Computed values

We ran DFT-PBEsol on a germanium dopant on a manganese site in Al1 Ir4 Mn3 (Im-3m, cubic) (on 1 of 12 sublattice sites) and found that its density of states within about 0.4 eV of the Fermi level is 0.570 states/eV per atom, its spin polarisation near the Fermi level is 64.57 %, its net spin moment of the cell is 44.68 μB and its largest spin moment on one atom is 3.401 μB.
When a bismuth dopant on a tellurium site in hafnium(IV) telluride (P-3m1, trigonal) (doped at 1 in 18, biaxially strained by -2% in the (0001) plane) is calculated with optB88-vdW, the density of states within about 0.4 eV of the Fermi level is 0.337 states/eV per atom.
When a chlorine dopant on a bromine site in Br1 Cu2 Se1 (R3m, rhombohedral) (25% Cl-doped) is calculated with DFT-PBEsol, the density of states within about 0.4 eV of the Fermi level is 0.516 states/eV per atom.
We ran DFT-PBEsol on a neutral vacancy on the gold sublattice in Au1 Pt7 (Fm-3m, cubic) (32-atom supercell) and found that its density of states within about 0.4 eV of the Fermi level is 1.248 states/eV per atom.
We ran WC on WC-type tantalum(III) nitride and found that its density of states within about 0.4 eV of the Fermi level is 0.059 states/eV per atom.
We ran DFT (LDA) on a neutral tungsten interstitial in ordered NbW0.5Mo0.5Se4 (Pmm2, orthorhombic) (24-atom supercell) and found that its density of states within about 0.4 eV of the Fermi level is 0.415 states/eV per atom.
We ran DFT-PBE on Bi substituting for Sn (site 1 of 2) in Sn2Si4CGe5 (P1) (1 in 4) and found that its density of states within about 0.4 eV of the Fermi level is 0.158 states/eV per atom.
When an antimony dopant on a zinc site in Cu1 S1 Te1 Zn1 (R3m, rhombohedral) (25% Sb-doped) is calculated with WC, the density of states within about 0.4 eV of the Fermi level is 0.415 states/eV per atom.
When a neutral N-on-C antisite (site 1 of 2) in Zr4C3N (R-3m) (32-atom cell) is calculated with DFT-PBE, the density of states within about 0.4 eV of the Fermi level is 0.204 states/eV per atom.
When P substituting for O (3-fold site) in SrCuO2 (Cmcm) (6.25% P) is calculated with DFT (LDA), the density of states within about 0.4 eV of the Fermi level is 0.234 states/eV per atom.
We ran DFT-PBE on a nickel dopant on a lithium site in Li1 Pt2 Sn1 (P63/mmc, hexagonal) (on 1 of 8 sublattice sites) and found that its density of states within about 0.4 eV of the Fermi level is 0.506 states/eV per atom.
We ran DFT-r2SCAN on a niobium dopant on a titanium site in ordered Hf0.5Ti0.5B2 (P6/mmm, hexagonal) (on 1 of 4 sublattice sites) and found that its density of states within about 0.4 eV of the Fermi level is 0.155 states/eV per atom.
When a neutral Cs vacancy in CsO2 (I4/mmm) (under -2% of biaxial strain in the (001) plane, 24-atom cell) is calculated with AM05, the density of states within about 0.4 eV of the Fermi level is 1.473 states/eV per atom.
When a nitrogen dopant on an oxygen site in cubic rhenium(VI) oxide (Pm-3m, cubic) (on 1 of 24 sublattice sites) is calculated with DFT-r2SCAN (remark: doubtful), the density of states within about 0.4 eV of the Fermi level is 0.215 states/eV per atom.
We ran vdW-DF on Cd1 Ga2 (P-3m1, trigonal) (remark: doubtful) and found that its density of states within about 0.4 eV of the Fermi level is 0.347 states/eV per atom.
When a germanium dopant on an aluminum site in Al2 C3 Ta5 (R-3m, rhombohedral) (16.7% Ge-doped) is calculated with DFT-PBE, the density of states within about 0.4 eV of the Fermi level is 0.283 states/eV per atom.